At the HSE06 level, a Tc-on-Ga substitution in beta-gallium oxide (charge +2, spin 1, on the Ga site with 6 O at a mean 2.00 Å, about C1 symmetry, nucleus: Tc with 6 O at 1.84 to 2.05 Å, part of the defect and with the most spin) (remark: transition-metal guests' couplings missed their lab check; the orbital term is left out, and may be large) shows an isotropic ⁹⁹Tc hyperfine coupling a of -329 MHz and a technetium-99 anisotropic hyperfine coupling b (A∥ = a + 2b) of 65.3 MHz.
At the PBEsol on HSE06 geometries level, a Tc-on-Si substitution in 4H-silicon carbide in P63mc (4H polytype, charge 0, spin 1/2, on the quasi-cubic site of Si, about C1 symmetry, nucleus: Tc with 4 C at 1.97 to 2.04 Å, part of the defect and with the most spin) (remark: transition-metal guests' couplings missed their lab check; the orbital term is left out, and may be large) shows an isotropic ⁹⁹Tc hyperfine coupling a of -150 MHz and a technetium-99 anisotropic hyperfine coupling b (A∥ = a + 2b) of 93.8 MHz.
According to r2SCAN on HSE06 geometries, a Tc-on-Zr substitution in monoclinic zirconia in P21/c (charge 0, spin 3/2, about C1 symmetry, nucleus: Tc with 6 O at 1.94 to 2.16 Å, part of the defect and with the most spin) (remark: transition-metal guests' couplings missed their lab check; the orbital term is left out, and may be large) has an isotropic ⁹⁹Tc hyperfine coupling a of -333 MHz and a technetium-99 anisotropic hyperfine coupling b (A∥ = a + 2b) of 6.99 MHz.
At the r2SCAN on HSE06 geometries level, a Tc-on-Si substitution in α-quartz silica in P3221 (charge 0, spin 1/2, about C2 symmetry, nucleus: Tc with 4 O at 1.85 to 1.86 Å, part of the defect and with the most spin) (remark: transition-metal guests' couplings missed their lab check; the ground state is unsure; the orbital term is left out, and may be large) shows an isotropic ⁹⁹Tc hyperfine coupling a of -491 MHz and a technetium-99 anisotropic hyperfine coupling b (A∥ = a + 2b) of -120 MHz.